PBE0-D3(BJ)//ωB97X-D3(BJ) predicts that the gas-phase dissociative electron attachment e⁻ + TiF4(py) → TiF3(py)⁻ + F (py: pyridine) (remark: not checked against measurements; a ground state's spin is unsure) has a thermochemical threshold energy at 0 K of 4.11 eV.

CCSD(T)//ωB97X-D3(BJ) predicts that the gas-phase ion-pair formation e⁻ + SiMe2(OH) → SiMe(OH)⁺ + CH3⁻ + e⁻ (remark: not checked against measurements) has a thermochemical threshold energy at 0 K of 10.37 eV.

B2GP-PLYP-D3(BJ)//ωB97X-D3(BJ) gives the reaction CHCl<sub>2</sub>I(g) + e⁻ → CCl<sub>2</sub>I⁺(g) + H(g) + 2e⁻ (remark: this method's mean absolute error is over its lab check's limit) a thermochemical threshold energy at 0 K of 11.57 eV.

r²SCAN-D4//ωB97X-D3(BJ) gives the gas-phase dissociative electron attachment e⁻ + IrMeF → IrF⁻ + CH3 (remark: not checked against measurements; a ground state's spin is unsure) a thermochemical threshold energy at 0 K of 0.99 eV.

PBE0-D3(BJ)//ωB97X-D3(BJ) gives the gas-phase dissociative electron attachment e⁻ + MgH(vinyl) → Mg(vinyl) + H⁻ (remark: not checked against measurements) a thermochemical threshold energy at 0 K of 2.19 eV.

r²SCAN-D4//ωB97X-D3(BJ) gives the gas-phase dissociative electron attachment e⁻ + MoO2(OMe) → MoO2⁻ + OCH3 (remark: not checked against measurements) a thermochemical threshold energy at 0 K of 2.38 eV.

r²SCAN-D4//ωB97X-D3(BJ) predicts that the electron-induced dipolar dissociation of gaseous Ta(O)H into H⁻ and TaO⁺ (remark: not checked against measurements; a ground state's spin is unsure) has a thermochemical threshold energy at 0 K of 9.85 eV.

B2GP-PLYP-D3(BJ)//ωB97X-D3(BJ) gives the dissociative attachment of a free electron to V(O)H (gas phase, products VO⁻ and H) (remark: not checked against measurements; spin-contaminated) a thermochemical threshold energy at 0 K of 1.43 eV.

ωB97M-V//ωB97X-D3(BJ) gives the gas-phase ion-pair formation e⁻ + AlH(nBu) → AlH⁻ + nBu⁺ (rearranged) + e⁻ (remark: not checked against measurements) a thermochemical threshold energy at 0 K of 8.54 eV.

ωB97M-V//ωB97X-D3(BJ) predicts that the gas-phase dissociative ionization e⁻ + TiCp(OH)3 → Ti(OH)3⁺ + Cp + 2 e⁻ (remark: not checked against measurements) has a thermochemical threshold energy at 0 K of 10.24 eV.

CCSD(T)//ωB97X-D3(BJ) predicts that the gas-phase electron-impact dissociative ionization HCN + e⁻ → H⁺ + CN + 2e⁻ (parent molecule: hydrogen cyanide) has a thermochemical threshold energy at 0 K of 18.98 eV.

ωB97M-V//ωB97X-D3(BJ) gives the gas-phase ion-pair formation e⁻ + RuO2I → RuO2⁺ + I⁻ + e⁻ (remark: not checked against measurements) a thermochemical threshold energy at 0 K of 9.03 eV.

r²SCAN-D4//ωB97X-D3(BJ) predicts that the gas-phase dissociative electron attachment e⁻ + HfCpBr2 → HfBr2 + Cp⁻ (remark: not checked against measurements) has a thermochemical threshold energy at 0 K of 3.03 eV.

r²SCAN-D4//ωB97X-D3(BJ) gives the gas-phase ion-pair formation e⁻ + PH2(SMe) → PH2⁺ + SMe⁻ + e⁻ (remark: not checked against measurements) a thermochemical threshold energy at 0 K of 11.04 eV.

ωB97M-V//ωB97X-D3(BJ) gives the gas-phase ion-pair formation e⁻ + Rh(dmae) → Rh⁻ + dmae⁺ (rearranged) + e⁻ (dmae: 2-dimethylaminoethoxo) (remark: not checked against measurements; a ground state's spin is unsure; spin-contaminated; an atom's spin-orbit lowering may be too small) a thermochemical threshold energy at 0 K of 7.25 eV.

CCSD(T)//ωB97X-D3(BJ) gives F⁻ production by DEA to gas-phase AsOF<sub>2</sub> with AsOF as the neutral fragment (remark: not checked against measurements) a thermochemical threshold energy at 0 K of -0.98 eV.

r²SCAN-D4//ωB97X-D3(BJ) gives the gas-phase dissociative electron attachment e⁻ + Y(NH2)3 → Y(NH2)2⁻ + NH2 (remark: not checked against measurements) a thermochemical threshold energy at 0 K of 3.41 eV.

PBE0-D3(BJ)//ωB97X-D3(BJ) gives the dissociative attachment of a free electron to TaF<sub>4</sub>Cl (gas phase, products TaF<sub>3</sub>Cl⁻ and F) (remark: not checked against measurements) a thermochemical threshold energy at 0 K of 4.00 eV.

B2GP-PLYP-D3(BJ)//ωB97X-D3(BJ) gives the electron-induced dipolar dissociation of gaseous VO(NH<sub>2</sub>)<sub>2</sub> into VO(NH<sub>2</sub>)⁺ and NH<sub>2</sub>⁻ (remark: not checked against measurements; spin-contaminated) a thermochemical threshold energy at 0 K of 10.86 eV.

r²SCAN-D4//ωB97X-D3(BJ) predicts that the gas-phase dissociative electron attachment e⁻ + Cu(NEtMe) → Cu⁻ + NEtMe (remark: not checked against measurements) has a thermochemical threshold energy at 0 K of 0.70 eV.

PBE0-D3(BJ)//ωB97X-D3(BJ) predicts that the gas-phase dissociative ionization e⁻ + Te(CF3)Cl → TeCl⁺ + CF3 + 2 e⁻ (remark: not checked against measurements) has a thermochemical threshold energy at 0 K of 10.81 eV.

r²SCAN-D4//ωB97X-D3(BJ) predicts that the gas-phase dissociative ionization e⁻ + SiMe3(SH) → SiMe2(SH) + CH3⁺ + 2 e⁻ (remark: not checked against measurements) has a thermochemical threshold energy at 0 K of 13.69 eV.

r²SCAN-D4//ωB97X-D3(BJ) gives the gas-phase dissociative ionization e⁻ + GeF4(py) → GeF3(py)⁺ + F + 2 e⁻ (py: pyridine) (remark: not checked against measurements) a thermochemical threshold energy at 0 K of 11.47 eV.

r²SCAN-D4//ωB97X-D3(BJ) gives the electron-induced fragmentation of gas-phase BeS into S⁺, a neutral beryllium atom and 2 outgoing electrons (remark: not checked against measurements) a thermochemical threshold energy at 0 K of 13.96 eV.